At the DFT-HSE06 level, a randomly mixed alloy of BaxPb1−xTiO3 (x = 0.762) [P4mm] shows a gaps to the conduction edge at other points (Z) of 3.60 eV.
According to DFT-HSE06, a randomly mixed alloy of InxSc1−xTaO4 (x = 0.75) [P2/c] has a band gap from the valence band maximum to the conduction band edge near k = (0.12, 0, −0.36) of 5.60 eV, a bandgap to the lowest conduction state at the zone-edge wave vector (0, 0.5, 0) of 5.60 eV, a band gap from the valence band maximum to the conduction band edge near k = (0.27, 0.5, −0.36) of 5.71 eV, an E_g to the CB edge at Γ of 5.76 eV, a band gap from the valence band maximum to the conduction band edge near k = (0.05, 0.5, −0.34) of 5.79 eV and a band gap from the valence band maximum to the conduction band edge near k = (0.36, 0, 0.39) of 5.81 eV.
According to DFT-HSE06, a randomly mixed alloy of Cu2Zn0.75Mg0.25SiS4 [Pmn2_1] has a band gap from the valence band maximum to the conduction band edge near k = (0, 0, 0.4) of 3.05 eV and a band gap from the valence band maximum to the conduction band edge near k = (0, 0, 0.22) of 3.10 eV.
According to DFT-HSE06, a randomly mixed alloy of SrxCa1−xWO4 (x = 0.75) [I4_1/a] has a band gap from the valence band maximum to the conduction band edge near k = (0.36, 0.54, 0) of 6.22 eV.
At the DFT-HSE06 level, a randomly mixed alloy of CaxSr1−xMoO4 (x = 0.5) [I4_1/a] shows a band gap from the valence band maximum to the conduction band edge near k = (0.35, 0.54, 0) of 5.39 eV.
According to DFT-HSE06, a randomly mixed alloy of BaxCa1−xMoO4 (x = 0.25) [I4_1/a] has a band gap from the valence band maximum to the conduction band edge near k = (0.38, 0.36, 1) of 5.31 eV.
According to DFT-HSE06, a randomly mixed alloy of GeSeS [I-42d] has a band gap from the valence band maximum to the conduction band edge near k = (0.23, 0, 1) of 2.88 eV and a bandgap to the lowest conduction state at the zone-edge wave vector (0.5, 0.5, 0) of 3.05 eV.
According to DFT-HSE06, a randomly mixed alloy of Ge(Se1−xOx)2 (x = 0.031) [I-42d] has a bandgap to the lowest conduction state at the zone-edge wave vector (0.5, 0.5, 0) of 2.77 eV.
At the DFT-HSE06 level, a randomly mixed alloy of ZrGexSi1−xO4 (x = 0.1) [I4_1/a] shows a band gap from the valence band maximum to the conduction band edge near k = (0, 0, 0.64) of 6.13 eV and a band gap from the valence band maximum to the conduction band edge near k = (0.55, 0.13, 0.02) of 6.13 eV.
According to DFT-HSE06, a randomly mixed alloy of Si(S1−xSex)2 (x = 0.111) [Ibam] has a bandgap to the lowest conduction state at the zone-edge wave vector (0, 1, 0) of 3.64 eV.
At the DFT-HSE06 level, a randomly mixed alloy of (BaxSr1−x)2ZnWO6 (x = 0.25) [Fm-3m] (remark: The cell didn't keep the structure that is given, since the atoms of one kind of site moved 0.25 Å together, so its values are those of a distorted form) shows an E_g to the CB edge at Γ of 4.82 eV and an E_c(L) − E_VBM of 4.95 eV.
According to DFT-HSE06, a randomly mixed alloy of BaxSr1−xMoO4 (x = 0.65) [I4_1/a] has a band gap from the valence band maximum to the conduction band edge near k = (0.38, 0.36, 1) of 5.62 eV.